Simulation summary

The neutral Ti vacancy (site 3 of 3) in ordered Hf0.5Ti0.5 in Cm (Hf-rich limit, 36-atom supercell) was studied in DFT (PBEsol), where its energy of formation equals 2.11 eV.